Calculated properties

* Ga<sub>5</sub>InN<sub>6</sub> [Cm]: PBE+D3(BJ) (remark: doubtful: it includes the strain energy of another functional's geometry) formation energy -0.43 eV/atom
* HfTiO4 [I-4m2]: GLLB-SC (remark: doubtful) mean electron effective mass 1.08 m_e
* zinc-blende AlAs [F-43m], (110) facet, 18.1 Å thick film: r2SCAN mean distance to the nearest neighbour 2.446 Å, distance between the film's outermost nuclei 16.50 Å, shortest distance between two atoms 2.418 Å
* Ru5Rh2 [C2/m], (100) surface, 13.2 Å film: PBEsol surface energy 3.10 J/m2